* NbO2I (space group P2_1/m): a calculation of effective masses (r2SCAN on HSE06+D3's structure, without spin-orbit coupling) effective hole mass mh* along the direction of smallest mass 0.44 m₀, highest hole effective mass in any crystal direction 1.84 m₀, energy separation to the next band at the valence band maximum 0.36 eV, minimum CB to CB+1 separation ΔE_min around the CBM 0.11 eV, minimum energy spacing between the highest and second-highest valence bands near the band edge 0.01 eV